First-principles data

NaBaSrO₆I [F4̄3m]; WC (remark: doubtful: the cell and its end members may not have kept one structure); energy of mixing ΔE_mix (reference states: NaBa₂O₆I and NaSr₂O₆I, both in space group Fm3̄m): 5.605 meV per atom